Computed values

When Au18Al17TaS36 (P-3m1) is calculated with B3LYP, the calculated SOC-corrected band gap is 1.36 eV, the ρ is 6.00 g/cc and the energy above the convex hull of competing phases is 57 meV/atom.
We ran DFT-HSE06 on Zn31SnTe32 (P-43m) and found that its calculated SOC-corrected band gap is 1.20 eV.
We ran r2SCANh on Ca23ZnSb8(BO3)8 (P3) and found that its calculated SOC-corrected band gap is 1.54 eV, its ρ is 3.45 g/cc and its energy above the convex hull of competing phases is 15 meV/atom.
We ran r2SCANh on CuZn10GaS12 (P3) and found that its calculated SOC-corrected band gap is 2.72 eV and its energy above the convex hull of competing phases is 8 meV/atom.
When W7PoO24 (P1) is calculated with DFT-HSE06, the calculated SOC-corrected band gap is 1.84 eV, the ρ is 7.15 g/cc and the energy above the convex hull of competing phases is 71 meV/atom.
When Cs12Ag5BiAuTa5Te22Se2 (C2) is calculated with DFT-HSE06, the calculated SOC-corrected band gap is 0.95 eV.
We ran DFT-HSE06 on Sr3Bi8CdO24 (P-31m) and found that its calculated SOC-corrected band gap is 2.27 eV.
When Sr15HgSn8O32 (Pm) is calculated with r2SCANh, the calculated SOC-corrected band gap is 3.66 eV, the ρ is 5.99 g/cc and the energy above the convex hull of competing phases is 28 meV/atom.
We ran DFT-HSE06 on Ca12Ga11Si12AsN36 (P1) and found that its calculated SOC-corrected band gap is 3.64 eV.
We ran HSEsol on Ba7Bi8TeCl40 (P2) and found that its calculated SOC-corrected band gap is 1.40 eV, its ρ is 3.63 g/cc and its energy above the convex hull of competing phases is 91 meV/atom.
We ran DFT-HSE06 on Cd8SnSi3O16 (C222) and found that its calculated SOC-corrected band gap is 2.75 eV, its ρ is 6.12 g/cc and its energy above the convex hull of competing phases is 57 meV/atom.
When Mg8Cd15Zn8PdO32 (C2/m) is calculated with r2SCANh, the calculated SOC-corrected band gap is 1.08 eV, the ρ is 7.02 g/cc and the energy above the convex hull of competing phases is 94 meV/atom.
We ran DFT-HSE06 on Bi12IrTa2ReO28 (P1) and found that its calculated SOC-corrected band gap is 1.20 eV, its ρ is 9.34 g/cc and its energy above the convex hull of competing phases is 42 meV/atom.
We ran DFT-HSE06 on BiNb6O10(AsO4)5 (P-4) and found that its calculated SOC-corrected band gap is 2.97 eV.
When Ga16RhSn6SbO40 (P1) is calculated with r2SCANh, the calculated SOC-corrected band gap is 1.60 eV, the ρ is 5.89 g/cc and the energy above the convex hull of competing phases is 99 meV/atom.
When Rb17Sc3In16Hf2O40 (Pm) is calculated with DFT-HSE06, the calculated SOC-corrected band gap is 2.62 eV.
When ZnGa14GeN16 (P-4m2) is calculated with HSEsol, the calculated SOC-corrected band gap is 1.81 eV and the ρ is 6.22 g/cc.
When Ge15OsO32 (C2) is calculated with r2SCANh, the calculated SOC-corrected band gap is 1.62 eV, the ρ is 6.78 g/cc and the energy above the convex hull of competing phases is 49 meV/atom.
We ran r2SCANh on Ag16BiAl7B8Se32 (P1) and found that its calculated SOC-corrected band gap is 1.58 eV, its ρ is 5.58 g/cc and its energy above the convex hull of competing phases is 48 meV/atom.
When Y8MgCd3Se16 (P-4m2) is calculated with DFT-HSE06, the calculated SOC-corrected band gap is 1.48 eV.
We ran DFT-HSE06 on K2LaTh5O11N (Cm) and found that its calculated SOC-corrected band gap is 3.83 eV, its ρ is 7.20 g/cc and its energy above the convex hull of competing phases is 100 meV/atom.
When Cs3K9B24O40Br4 (Cm) is calculated with DFT-HSE06, the calculated SOC-corrected band gap is 6.32 eV.
When Be8Ge8BiP15 (P1) is calculated with r2SCANh, the calculated SOC-corrected band gap is 1.23 eV, the ρ is 3.84 g/cc and the energy above the convex hull of competing phases is 39 meV/atom.
We ran DFT-HSE06 on CaMg9Si10As20 (C2) and found that its calculated SOC-corrected band gap is 1.74 eV.